First-principles data

* Bi5Cu2O12 in C2/m: r2SCAN meta-GGA log moment slope with log volume 0.12, hydrostatic bulk modulus 134 GPa
* orthorhombic NbFeCoIr in Pmmm, No. 47: r2SCAN meta-GGA absorption of a small sphere in water (400 to 700 nm) 7.0 μm²/μm³, absorption of a small sphere in water (700 to 1350 nm) 2.4 μm²/μm³